{"formula": "AcPaMoO6", "sg": "Pc", "xc": "r2SCAN meta-GGA", "mean Bader charge (Ac) [e]": 2.30, "mean Bader charge (Pa) [e]": 2.90, "mean Bader charge (Mo) [e]": 2.26, "mean Bader charge (O) [e]": -1.24}
{"formula": "RhZn5", "sg": "P-62m, No. 189", "xc": "r2SCAN meta-GGA", "mean Bader charge (Rh) [e]": -0.79, "mean Bader charge (Zn) [e]": 0.16}
{"formula": "MgMo2O2(PO4)2", "sg": "P1, No. 1", "xc": "r2SCAN+U", "mean Bader charge (Mg) [e]": 1.76, "mean Bader charge (Mo) [e]": 2.43, "mean Bader charge (P) [e]": 3.88, "mean Bader charge (O) [e]": -1.44}
{"formula": "RbLi2(NH2)3", "sg": "Cmcm, No. 63", "xc": "r2SCAN+rVV10", "mean Bader charge (Rb) [e]": 0.84, "mean Bader charge (Li) [e]": 0.88, "mean Bader charge (N) [e]": -1.42, "mean Bader charge (H) [e]": 0.28}